First-principles data

formula; symmetry; system; method; result
La3Zn8GaIn3; P-1; middle pair; DFT (PBEsol); "density of states within about 0.4 eV of the Fermi level 0.430 states/eV per atom; interaction energy of the pair (negative for attraction) 0.032 eV"
rhombohedral Cd4Hg3S6Se; R3m; neutral sulfur-site vacancy (site 1 of 6), 42-atom supercell; r2SCAN meta-GGA; "mean outward shift of the defect site's first shell of neighbours -0.277 Å; largest shift of a host atom 0.670 Å"